DFT results

We ran LDA on ordered Zr0.2Ti0.8Se2 (P-3m1) and found that its average DOS within approximately ±0.4 eV of the Fermi level is 0.396 states/eV per atom. We ran r2SCAN on Ca2CdAsBi (Cmc21) and found that its formation energy from the elements is -0.95 eV per atom.